Calculated properties

formula & symmetry & case & method & remark & result \\
\hline
Hf$_{2}$Co$_{3}$NiSi$_{4}$ & P$\bar{4}$m2, no. 115 & Mo replacing Hf (MoHf), 1-in-8 replacement & DFT-r2SCAN & doubtful: it includes the strain energy of another functional's geometry & substitution energy 2.47 eV \\
HfZr$_{2}$C$_{3}$ & - & (10$\bar{1}$0)-oriented film, ~11 Å thick ({211} of the parent cubic lattice), outermost C replaced by Ge & DFT-HSE06 & - & work function Φ 4.78 eV \\
Co$_{2}$Pt$_{7}$ & Fmmm, no. 69 & - & DFT-r2SCAN & - & calculated bandgap 0.00 eV \\
La$_{4}$O & Pm$\bar{3}$m, no. 221 & - & DFT-PBEsol & - & E$_{f}$ -1.17 eV atom⁻¹ \\
Ge$_{2}$SiC & R3m, no. 160 & - & optB88-vdW & - & density of states N(E) averaged over approximately E$_{F}$ ± 0.4 eV 0.103 states/eV per atom \\
AcCN$_{2}$F & P2$_{1}$/m, no. 11 & B replacing C (BC), 1-in-6 replacement & DFT-PBEsol & - & total magnetization of the cell 0.999 μ_B; max. atomic spin moment m$_{s}$ 0.177 μ_B \\
Ni3C & P6322 & (11-20) surface, 4.5 Å film & DFT-HSE06 & - & work function Φ 4.71 eV \\
ordered Ta$_{0.5}$Nb$_{2.5}$W & I4/mmm, no. 139 & (100) surface plane, film thickness 6.9 Å & HISS & - & work function Φ 4.85 eV \\